formula & method & remark & E$_{th}$ (thermochemical, 0 K) [eV] \\
\hline
gas-phase dissociative electron attachment e⁻ + SnMe3(OPh) → SnMe3⁻ + OPh & B2GP-PLYP-D3(BJ)//ωB97X-D3(BJ) & not checked against measurements; spin-contaminated & 1.61 \\